DFT results

CdTe in F-43m (in tension along [211], other stresses relaxed) was studied in r²SCAN (remark: on a k-mesh that may miss the band edges), where its calculated bandgap under a tensile strain of 0% equals 1.16 eV, its calculated bandgap under a tensile strain of 1% equals 1.13 eV, its calculated bandgap under a tensile strain of 2.5% equals 1.07 eV, its calculated bandgap under a tensile strain of 5% equals 0.97 eV, its calculated bandgap under a tensile strain of 7.5% equals 0.86 eV and its calculated bandgap under a tensile strain of 10% equals 0.76 eV.
an additional tungsten atom in the amorphous Al3O3N matrix (for q = 0, averaged over cells with only the lowest-energy site of each counted) was studied in r²SCAN (remark: a learned potential made the glass), where its Bader charge on the W atom equals 0.04 e and its total spin magnetic moment equals 2 μ_B.
An O atom (neighbours Zn at 1.96 Å (which has 4 O), Zn at 2.14 Å (4 O), In at 2.14 Å (6 O), In at 2.21 Å (3 O); 2.95 Å from the defect) at an O vacancy (charge 0; the missing O was bonded to 2 In and 1 Zn; nearest metals In at 1.6 Å, In at 1.9 Å, Zn at 3.4 Å, Zn at 3.4 Å and Zn at 3.5 Å) in underdense amorphous InGaZnO4 of density 5.53 g/cm³ (broadening width 1 eV, energies corrected to reproduce the experimental peak in ZnO) was studied in r²SCAN with a full core hole (remark: not checked against measurements; a learned potential made the glass), where its absorption cross-section at the only O K-edge peak equals 1.05 Mb.
Within ωB97M-V//ωB97X-D3(BJ), the initial complex formed between Mo(NH2)3Cl and NH3 in the gas phase before protolytic cleavage to Mo(NH2)4 and HCl (S = 1) (remark: not checked against measurements) is found to have a H − H(separated reactants) at 298 K of -84.1 kJ mol⁻¹.
the reaction Rh(MeCp)(chd)* → Rh(MeCp)* + chd* on Rh(211) precovered with 11.2 H per nm² (1.78 nm² cell, chd: 1,3-cyclohexadiene) was studied in harmonic transition-state theory on RPBE//rev-vdW-DF2 (remark: DFT didn't follow the whole path; an earlier saddle may be higher; may be too fast, as any rise to the separated fragments isn't counted), where its log10 of the reactive uptake coefficient at 300 °C, excluding site blocking by the layer equals -22.6.
the solution-phase oxidation by HO2⁻ of the Ge–Si linkage in GeH2(SiH3)–SiH3 (a cluster mimicking SiGe, with water as solvent) (1 M etchant, +4 explicit H2O, multi-step oxidation) was studied in B3LYP-D4/C-PCM (remark: this method missed its lab check; ωB97M-V's barriers for Ge and SiGe are far above those from measured etch rates), where its Gibbs free energy increase at 25 °C between the two points that define the ωB97M-V barrier equals 61.7 kJ mol⁻¹.
Within HISS, As on Ga's site near the interface of Al2O3 on cation-terminated In0.5Ga0.5As(001) (0.6 Å into the In0.5Ga0.5As from interface 1, the upper cation-terminated (001) face of In0.5Ga0.5As against Al2O3, at a site bonded to 2 As + 2 O) (remark: one site in one model; not converged with the cell's size; the same calculation in HSE06 missed its lab check) is found to have a +2/0 trap level above the In0.5Ga0.5As valence band edge of 0.58 eV.
Within PBEsol on HSE06 geometries, a tellurium atom occupying an arsenic lattice site complexed with a vacant gallium site in zincblende gallium arsenide in F-43m (charge -1, spin 1/2, about Cs symmetry, nucleus: As with 4 Ga at 2.45 to 2.48 Å, 4.06 Å from the atom with the most spin, mean of 2 alike) (remark: sensitive to the k-mesh; the isotropic part lacks core polarization; in a test radical the isotropic part was over 25% off the all-electron value) is found to have an isotropic part of the ⁷⁵As hyperfine interaction of 16.7 MHz and a ⁷⁵As anisotropic HFCC (A∥ − A_iso)/2 of 16.6 MHz.
Within r²SCAN, the recoil ejection of Ge from the surface of initially bare Ge(100), with buckled dimers (p(2×2)), then modified (added O: 1.6 per nm²) (kick along the outward normal to the Ge atom, which has 3 Ge-Ge and 2 Ge-O bonds to the surface and lies 0.82 Å below the highest atom, 1.28 nm² cell at 0 K) (remark: on a coarse k-mesh that may miss the band edges) is found to have a calculated band gap E_g of the slab prior to recoil of 0.72 eV.
Within LAK on r²SCAN geometries, an O atom (bonded to 1 In and 2 Ga at 1.86 to 2.17 Å) in non-crystalline In-Ga oxide of metal composition In:Ga = 1:1 (non-defective cell, melt-quench realization 5) (remark: such values missed their lab check; a learned potential made the glass) is found to have a C_Q(¹⁷O) of 4.17 MHz.
Within r²SCAN on r²SCAN+rVV10 geometries, a C atom (in a molecule with no bond to the surface; bonded to 3 H and N) of intact adsorbed MeNHNH2 on (101) face of alpha-cristobalite SiO2 carrying 4.9 hydroxyls per square nanometre as single silanols (θ = 0.61 nm⁻²) is found to have a ground-state QTAIM charge of C of 0.37 e, a Q_Bader of C (final state, incl. core-hole charge) of -0.77 e and a screening electrons gained by the adsorbate with the core hole (Bader count, which overstates charge transfer) of 0.08.
Within GGA-PBEsol, the band of the antisymmetric Hf-O stretch of OH bonded to Hf (the lower in wavenumber of 2 such; one mode per cell) at the reacting site before the step O-H* + O-Hf(OH)3* → (O)2Hf(OH)2* + H2O (earlier: HfCl4 binds at O-H and loses Cl as HCl, then H2O replaces the grafted group's Cl with OH, releasing HCl (three times)) on (0001)-oriented α-Al2O3 with a hydroxylated surface (15.3 bridging OH sites/nm²) (1.4 nm² supercell) (remark: such values missed their lab check in r2SCAN+rVV10; less sure, as it couples to atoms that were held) is found to have a ν̃_harm of 527 1/cm.